{"formula": "reduced-density amorphous InGaZnO4 (ρ = 5.53 g cm⁻³)", "case": "O atom (bonded to 2 In and 1 Ga; 3.07 Å from the defect) at an O vacancy holding one H (charge +1; as H on metal; the missing O was bonded to 2 In and 1 Ga; nearest metals In at 2.1 Å, In at 2.2 Å, Ga at 2.9 Å, Zn at 3.8 Å and Zn at 4.1 Å)", "xc": "r2SCAN", "remark": "such values missed their lab check; a learned potential made the glass", "¹⁷O quadrupolar coupling constant C_Q [MHz]": 5.12, "η_Q": 0.33}